yttrium beryllium aluminum boride (YBe2AlB12) (C2/c)
functional: r2SCAN meta-GGA
magnetization M: 0.00 μ_B/atom

Au17Al18S36Br (P-6m2)
functional: B3LYP
magnetization M: 0.00 μ_B/atom

MgGaAlSnN4 (P-42_1c)
functional: r2SCAN meta-GGA
magnetization M: 0.00 μ_B/atom

hafnium niobium oxide (HfNbO4) (P-1)
functional: SCAN
magnetization M: 0.00 μ_B/atom

chalcopyrite CuBSe2
functional: HSE06 hybrid DFT
magnetization M: 0.00 μ_B/atom

tantalum tungsten oxide (Ta2WO8) (Pma2)
functional: r2SCAN meta-GGA
magnetization M: 0.00 μ_B/atom

intermetallic Zr5Cd4 (P4/mmm)
functional: DFT (PBEsol)
magnetization M: 0.00 μ_B/atom

Ta21Se4S3 (Cm)
functional: r2SCAN meta-GGA
magnetization M: 0.00 μ_B/atom